First-principles data

r2SCAN ΔSCF on r2SCAN+rVV10 geometries gives an F atom (bonded to B, and to Hf of the surface; one of 2 alike) of intact adsorbed BF3 on fluorine-terminated m-HfO$_{2}$(001) with a bridging F density of 7.6 nm⁻² (0.95 nm⁻² coverage) (remark: not checked against measurements; one of several forms of this termination; the surface is metastable, as it has a lower form) a F 1s XPS chemical shift referenced to the F atom bonded to B in the free BF$_{3}$ molecule of -2.72 eV, an initial-state contribution to the F 1s core-level shift relative to F bonded to B in gas-phase BF$_{3}$ of -0.51 eV and a core-hole screening part of the F 1s CLS relative to F bonded to B in an isolated BF$_{3}$ molecule of -2.21 eV.